r2SCAN predicts that SrPt3Ge2 in P63/mmc has an electric field gradient V<sub>zz</sub> at Sr of -2.46 ×10²¹ V/m², a quadrupole asymmetry parameter for strontium of 0.00, a size of the Sr NMR quadrupolar coupling C<sub>Q</sub> of 18.1 MHz, a frequency of the uppermost Sr NQR line of 3.02 MHz, an electric field gradient V<sub>zz</sub> at Ge of 7.84 ×10²¹ V/m² and a quadrupole asymmetry parameter for germanium of 0.00.
r2SCAN gives GaMgRhZr in #216 a cell volume per atom of 17.0 Å3/atom.
r2SCAN gives LaPdY<sub>2</sub> in #62 a shortest La–Pd distance of 2.86 Å and a shortest Y–Pd distance of 2.88 Å.
r2SCAN+rVV10 predicts that C10H10Br6CuN2 in P-1 has an effective DOS N<sub>v</sub> (T = 300 K) of 2.4e+20 per cm³, an energy separation to the next valence band of the same spin of 0.00 eV and an energy spacing ΔE between the α- and β-spin valence-band tops of 0.06 eV.
r2SCAN predicts that In<sub>3</sub>PdSr in #107 has a Pd 4d orbital occupancy per atom of 9.4, a centre of gravity of the occupied Pd 4d states with respect to the Fermi energy of -2.99 eV, an In 5s orbital occupancy per atom of 1.2, a centre of gravity of the occupied In 5s states with respect to the Fermi energy of -5.45 eV, an In 5p orbital occupancy per atom of 2.2 and a centre of gravity of the occupied In 5p states with respect to the Fermi energy of -2.62 eV.
r2SCAN predicts that Fe<sub>2</sub>TaZr in #225 has a computed bandgap of 0.00 eV.
r2SCAN+rVV10 gives C<sub>18</sub>H<sub>17</sub>BrO<sub>4</sub> in #2 a m<sub>e</sub>* (4° from [100]) of 1.5 m_0 and an electron effective mass m<sub>e</sub>* (13° off the b-axis) of 8.8 m_0.
r2SCAN+U gives Br<sub>6</sub>CaNaPu in #163 a hull distance of 5 meV/atom and a density of 4.27 g/cm^3.
r2SCAN predicts that C<sub>3</sub>MnS<sub>6</sub>Ta<sub>6</sub> in #12 has an intraband plasma frequency of 3.83 eV, a r.m.s. Fermi speed of 6.14 ×10⁵ m/s, a figure of merit ρ<sub>0λ</sub> of 21.5 ×10⁻¹⁶ Ω m², an ω<sub>p</sub>,min of 1.14 eV, a maximum plasma frequency of 4.76 eV and a ρλ product along the best axis of 14.6 ×10⁻¹⁶ Ω m².
r2SCAN+rVV10 gives Cs<sub>2</sub>GdS<sub>4</sub>Tm in #164 a shortest Tm–S distance of 2.74 Å, a shortest Gd–S distance of 2.78 Å and a shortest Cs–S distance of 3.45 Å.
r2SCAN gives F<sub>6</sub>Fr<sub>2</sub>Tc in #225 a conduction-band density-of-states effective mass of 18 m_0, an effective density of states in the conduction band at room temperature of 2e+21 per cm³, an energy of the next same-spin conduction band above the lowest conduction band of 0.00 eV, a separation between E<sub>c</sub>↑ and E<sub>c</sub>↓ of 1.36 eV, a hole DOS mass m<sub>dh</sub> of 34 m_0 and an effective DOS N<sub>v</sub> (T = 300 K) of 5e+21 per cm³.
As measured, CaO2 (CaC2 type, I4/mmm) has a formation enthalpy of -157.5 kcal/mol (298 K). r2SCAN gives CaO<sub>2</sub> in #63 a ΔH<sub>f</sub> of -2.09 eV atom⁻¹.
r2SCAN predicts that Cu<sub>2</sub>LaO<sub>8</sub>Sr<sub>3</sub> in #38 has a computed bandgap of 0.00 eV.
r2SCAN predicts that Mg6AgAl in I4/mmm has a shear modulus G of 19.0 GPa, a modulus of elasticity in tension of 50.3 GPa, a Poisson's ratio of 0.32, a density of 2.83 g/cm^3, an inverse volume compressibility of 47.1 GPa and a universal anisotropy index A^U of 3.6.
r2SCAN predicts that Au<sub>4</sub>Lu in #87 has a Fermi-level density of states of 0.27 per eV per atom.
r2SCAN+rVV10 predicts that C<sub>7</sub>H<sub>7</sub>BrSe in #33 has an energy separation ΔE to the next valence band of 0.00 eV.
r2SCAN gives Au<sub>12</sub>Ba<sub>2</sub>Pt<sub>5</sub> in #166 an unscreened plasma energy of the conduction electrons of 3.50 eV, a lowest unscreened intraband plasma energy over electric-field directions of 3.26 eV, a −ε′/ε″ (633 nm) of 0.11, a total solar absorptance of an opaque surface of 43 %, a daylight transmittance of a 10 nm film of 28 % and a width of the energy range where the principal components of Re ε differ in sign of 0.00 eV.
r2SCAN+rVV10 predicts that Ba6Sn2NS in Fm-3m has a magnetic moment of 0.02 μB per atom.
HSE06 gives PuRb<sub>3</sub>Sb<sub>2</sub>Te<sub>6</sub> in #12 a computed bandgap of 1.90 eV.
r2SCAN predicts that IrLaSb in #62 has an imaginary part of the dielectric constant due to interband transitions at 0.5 eV of 39, an imaginary part of the dielectric constant due to interband transitions at 0.75 eV of 28, an imaginary part of the dielectric constant due to interband transitions at 1 eV of 24, an imaginary part of the dielectric constant due to interband transitions at 1.25 eV of 16, an imaginary part of the dielectric constant due to interband transitions at 1.5 eV of 17 and an imaginary part of the dielectric constant due to interband transitions at 2 eV of 12.
r2SCAN+rVV10 predicts that Tl4Nb2O7 in P-3m1 has an effective mass of electrons in the (001) plane of 0.41 m_0 and an electron effective mass along c of 0.60 m_0.
HSE06 gives AmB<sub>2</sub>H<sub>8</sub> in #43 a computed minimum direct band gap of 1.83 eV.
HSE06 predicts that Li2CeNiO4 in I-4m2 has a computed minimum direct band gap of 3.95 eV.
r2SCAN predicts that Al<sub>2</sub>MgSc<sub>4</sub>Zn in #166 has an electric field gradient V<sub>zz</sub> at Mg of -0.31 ×10²¹ V/m², a quadrupole asymmetry parameter for magnesium of 0.00, a size of the Mg NMR quadrupolar coupling C<sub>Q</sub> of 1.48 MHz, a frequency of the uppermost Mg NQR line of 0.445 MHz, an electric field gradient V<sub>zz</sub> at Zn of 0.75 ×10²¹ V/m² and a quadrupole asymmetry parameter for zinc of 0.00.